Calculated properties

We ran r2SCAN on Pt2NiGe (P4/mmm) and found that its highest magnetic moment on any atom is 0.58 Bohr magnetons, its J_s is 0.00 T, its magnitude of the spin polarisation P at the Fermi energy is 0.00 % and its FM stabilisation energy against the most favourable competing order is -24 meV per magnetic atom.
When Sr3FeMoO7 (I4mm) is calculated with r2SCAN+U, the highest magnetic moment on any atom is 3.86 Bohr magnetons, the J_s is 0.00 T and the FM stabilisation energy against the most favourable competing order is -184 meV per magnetic atom.
We ran r2SCAN+rVV10 on Ti2VMo2 (R-3m) (remark: the magnetic order is undecided) and found that its highest magnetic moment on any atom is 0.28 Bohr magnetons, its J_s is 0.09 T and its magnitude of the spin polarisation P at the Fermi energy is 1 %.
We ran r2SCAN+U on Fe9Ga2O12 (P-1) and found that its highest magnetic moment on any atom is 3.47 Bohr magnetons, its J_s is 0.00 T and its FM stabilisation energy against the most favourable competing order is -32 meV per magnetic atom.
We ran r2SCAN+U on TlBa2FeO5 (C2/c) and found that its highest magnetic moment on any atom is 3.65 Bohr magnetons, its J_s is 0.00 T and its FM stabilisation energy against the most favourable competing order is -160 meV per magnetic atom.
When Ca2TbRuO6 (P21/c) is calculated with r2SCAN (remark: 4f moments left out), the highest magnetic moment on any atom is 1.61 Bohr magnetons, the J_s is 0.00 T and the FM stabilisation energy against the most favourable competing order is -25 meV per magnetic atom.
We ran r2SCAN on Fe5Ir (Cmmm) and found that its highest magnetic moment on any atom is 2.92 Bohr magnetons, its J_s is 2.30 T, its magnitude of the spin polarisation P at the Fermi energy is 44 % and its FM stabilisation energy against the most favourable competing order is 153 meV per magnetic atom.
We ran r2SCAN on Ca3MnO4 (C2/m) and found that its highest magnetic moment on any atom is 4.29 Bohr magnetons, its J_s is 0.00 T and its FM stabilisation energy against the most favourable competing order is -6 meV per magnetic atom.
We ran r2SCAN+U on Ba2MnO3 (C2/c) and found that its highest magnetic moment on any atom is 3.85 Bohr magnetons, its J_s is 0.00 T and its FM stabilisation energy against the most favourable competing order is -91 meV per magnetic atom.
We ran r2SCAN on AgV2O6 (P-1) and found that its highest magnetic moment on any atom is 0.37 Bohr magnetons, its J_s is 0.00 T and its FM stabilisation energy against the most favourable competing order is -48 meV per magnetic atom.
We ran r2SCAN on Mn3CrSe6 (R-3) and found that its highest magnetic moment on any atom is 4.22 Bohr magnetons, its J_s is 0.82 T, its magnitude of the spin polarisation P at the Fermi energy is 100 % and its FM stabilisation energy against the most favourable competing order is 22 meV per magnetic atom.
When Mn3Fe3(PO4)4 (P21) is calculated with r2SCAN (remark: the magnetic order is undecided), the highest magnetic moment on any atom is 4.10 Bohr magnetons, the J_s is 0.04 T and the FM stabilisation energy against the most favourable competing order is -14 meV per magnetic atom.